Computed values

r2SCAN+D3(BJ)-ATM+SOC run on HfZrCSb (P-6m2, no. 187) finished: V/N = 17.5 Å³ per atom
revTPSS run on ZrWGe2Si2 (P4mm, no. 99) finished: V/N = 15.4 Å³ per atom
DFT (LDA) run on LaIrPt (Imma, no. 74) finished: V/N = 18.5 Å³ per atom
r2SCAN+D3(BJ) run on infinite-layer BaCuO2 finished: V/N = 14.9 Å³ per atom
DFT-HSE06 run on Zr4SnC2Se (P-6m2, no. 187) finished: V/N = 17.1 Å³ per atom
DFT-r2SCAN run on MgZnSSe (R3m, no. 160), 1.5 GPa finished: V/N = 22.2 Å³ per atom
HISS run on InGa3AlN5 (R3m, no. 160), (0001) biaxial strain, ε = -1.6% finished: V/N = 11.4 Å³ per atom
DFT-HSE06 run on TiNbZn2 (P4/mmm, no. 123) finished: V/N = 15.6 Å³ per atom